Calculated properties

Within PET-OMat-S (machine-learned potential), RbSc<sub>5</sub>Te<sub>2</sub>Se<sub>6</sub> (Cm) is found to have a VRH shear modulus G of 18.56 GPa, a modulus of elasticity (Hill average) of 47.12 GPa, a largest normal-mode wavenumber at the simulation cell's Brillouin-zone center of 281.0 cm-1, a ΔE<sub>mix</sub> vs. C2/m RbSc<sub>5</sub>Te<sub>8</sub> and C2/m RbSc<sub>5</sub>Se<sub>8</sub> of 10.64 meV atom⁻¹, a Poisson's ratio ν<sub>H</sub> in the Hill approximation of 0.270 and a longitudinal sound speed in the polycrystalline material of 3.661 km s⁻¹.

Within TASK, the (001) surface plane of Ti<sub>2</sub>VSi<sub>6</sub> (C222) (19.4 Å film) is found to have a DOS within ~0.2 eV of E<sub>F</sub> of 0.386 states/eV per atom.